First-principles data

- BiP (Pnma), at 0.5 GPa: HSE (remark: doubtful: it includes the strain energy of another functional's geometry) enthalpy relative to the C2/m phase 77.74 meV/atom